B on Si's site next to La on Hf's site in HfSiO4 (I41/amd) (charge -1, Cs symmetry) was studied in HSE06 at r2SCAN's lattice, where its mean separation of the defect's boron atom from 4 neighbouring oxygen atoms equals 1.468 Å.